Calculated properties

According to r²SCAN, Hf$_3$Rh$_4$Cu intermetallic (space group Pmmm) has a R(450 nm) of 48 %, a R(550 nm) of 50 %, a R(633 nm) of 49 % and a R(650 nm) of 49 %. At the r²SCAN level, HfNb$_2$Ru$_5$B$_2$ (hafnium niobium ruthenium boride) (space group Cmmm) shows a R(450 nm) of 58 %, a R(550 nm) of 56 %, a R(633 nm) of 57 % and a R(650 nm) of 57 %. At the r²SCAN level, Y$_3$Tl$_5$ intermetallic (space group Cmcm) shows a R(450 nm) of 57 %, a R(550 nm) of 59 %, a R(633 nm) of 61 % and a R(650 nm) of 61 %. According to r²SCAN, Ti2MoRu (space group P4/mmm) has a R(450 nm) of 54 %, a R(550 nm) of 57 %, a R(633 nm) of 57 % and a R(650 nm) of 57 %. According to r²SCAN, YIr$_2$Al$_3$ intermetallic (space group P6/mmm) has a R(450 nm) of 35 %, a R(550 nm) of 38 %, a R(633 nm) of 48 % and a R(650 nm) of 50 %. According to r²SCAN, LaY$_2$Mg intermetallic (space group P4/mmm) has a R(450 nm) of 62 %, a R(550 nm) of 58 %, a R(633 nm) of 54 % and a R(650 nm) of 53 %. According to r²SCAN, Sr$_2$Au$_5$Al intermetallic (space group I4mm) has a R(450 nm) of 70 %, a R(550 nm) of 68 %, a R(633 nm) of 61 % and a R(650 nm) of 59 %. According to r²SCAN, Nb$_2$VFe intermetallic (space group P4/mmm) has a R(450 nm) of 57 %, a R(550 nm) of 58 %, a R(633 nm) of 58 % and a R(650 nm) of 58 %. At the r²SCAN level, Ca$_5$Ag$_4$Ge (calcium silver germanide) (space group P4/mmm) shows a R(450 nm) of 49 %, a R(550 nm) of 59 %, a R(633 nm) of 66 % and a R(650 nm) of 68 %. According to r²SCAN, Zr$_2$CuGa$_2$ intermetallic (space group C2/m) has a R(450 nm) of 43 %, a R(550 nm) of 46 %, a R(633 nm) of 49 % and a R(650 nm) of 50 %. According to r²SCAN, Ti$_6$SiSb$_2$ (space group P$\bar{6}$2m) has a R(450 nm) of 42 %, a R(550 nm) of 45 %, a R(633 nm) of 57 % and a R(650 nm) of 59 %. At the r²SCAN level, MnRh$_2$Cu intermetallic (space group P4/mmm) shows a R(450 nm) of 66 %, a R(550 nm) of 63 %, a R(633 nm) of 62 % and a R(650 nm) of 62 %. According to r²SCAN, Y$_2$Rh$_3$IrGe$_4$ (yttrium rhodium iridium germanide) (space group P$\bar{4}$m2) has a R(450 nm) of 44 %, a R(550 nm) of 47 %, a R(633 nm) of 52 % and a R(650 nm) of 53 %. According to r²SCAN, BaAgGa$_{11}$ intermetallic (space group C2/m) has a R(450 nm) of 82 %, a R(550 nm) of 80 %, a R(633 nm) of 80 % and a R(650 nm) of 80 %. According to r²SCAN, Rh$_2$CuAl intermetallic (space group Fm$\bar{3}$m) has a R(450 nm) of 52 %, a R(550 nm) of 55 %, a R(633 nm) of 55 % and a R(650 nm) of 55 %. According to r²SCAN, ScCo$_4$In intermetallic (space group F$\bar{4}$3m) has a R(450 nm) of 54 %, a R(550 nm) of 55 %, a R(633 nm) of 60 % and a R(650 nm) of 60 %. At the r²SCAN+rVV10 level, Cu2(SeH)Se (space group C2/m) shows a R(450 nm) of 18 %, a R(550 nm) of 14 %, a R(633 nm) of 11 % and a R(650 nm) of 12 %. At the r²SCAN level, RuRh$_2$Pd intermetallic (space group R$\bar{3}$m) shows a R(450 nm) of 75 %, a R(550 nm) of 79 %, a R(633 nm) of 81 % and a R(650 nm) of 81 %. At the r²SCAN level, Ni$_6$PtSb (nickel platinum antimonide) (space group Fm$\bar{3}$m) shows a R(450 nm) of 57 %, a R(550 nm) of 65 %, a R(633 nm) of 68 % and a R(650 nm) of 69 %. At the r²SCAN level, LaTa$_2$Al$_4$ intermetallic (space group I4/mmm) shows a R(450 nm) of 59 %, a R(550 nm) of 49 %, a R(633 nm) of 50 % and a R(650 nm) of 51 %. According to r²SCAN, Zr6CoSb2 (space group P-62m) has a R(450 nm) of 45 %, a R(550 nm) of 53 %, a R(633 nm) of 52 % and a R(650 nm) of 52 %. According to r²SCAN, La$_4$Rh$_2$Zn$_5$ intermetallic (space group P2/m) has a R(450 nm) of 50 %, a R(550 nm) of 56 %, a R(633 nm) of 60 % and a R(650 nm) of 61 %. According to r²SCAN, Mg2NiGa (space group P63/mmc) has a R(450 nm) of 48 %, a R(550 nm) of 58 %, a R(633 nm) of 65 % and a R(650 nm) of 65 %. At the r²SCAN level, W$_2$Mn$_3$Si (tungsten manganese silicide) (space group P6$_3$/mmc) shows a R(450 nm) of 53 %, a R(550 nm) of 58 %, a R(633 nm) of 58 % and a R(650 nm) of 59 %. According to r²SCAN, SrLaPd$_2$Ge$_4$ (strontium lanthanum palladium germanide) (space group Amm2) has a R(450 nm) of 46 %, a R(550 nm) of 45 %, a R(633 nm) of 49 % and a R(650 nm) of 49 %. According to r²SCAN, TaV2Al (space group P4/mmm) has a R(450 nm) of 48 %, a R(550 nm) of 55 %, a R(633 nm) of 54 % and a R(650 nm) of 54 %. According to r²SCAN, TiNi$_2$Zn intermetallic (space group Fm$\bar{3}$m) has a R(450 nm) of 47 %, a R(550 nm) of 58 %, a R(633 nm) of 51 % and a R(650 nm) of 50 %. At the r²SCAN+rVV10 level, TaBS (space group R$\bar{3}$m) shows a R(450 nm) of 40 %, a R(550 nm) of 41 %, a R(633 nm) of 41 % and a R(650 nm) of 41 %. According to r²SCAN, Zr$_3$Pd$_3$Zn$_2$ intermetallic (space group P6$_3$/mcm) has a R(450 nm) of 52 %, a R(550 nm) of 58 %, a R(633 nm) of 58 % and a R(650 nm) of 57 %. At the r²SCAN level, Zr3Ti4As4 (space group Immm) shows a R(450 nm) of 46 %, a R(550 nm) of 49 %, a R(633 nm) of 51 % and a R(650 nm) of 52 %. At the r²SCAN+rVV10 level, Y6InTe5 (space group C2/m) shows a R(450 nm) of 26 %, a R(550 nm) of 36 %, a R(633 nm) of 37 % and a R(650 nm) of 37 %. At the r²SCAN level, CaNiGe$_2$ (calcium nickel germanide) (space group Immm) shows a R(450 nm) of 43 %, a R(550 nm) of 46 %, a R(633 nm) of 53 % and a R(650 nm) of 53 %.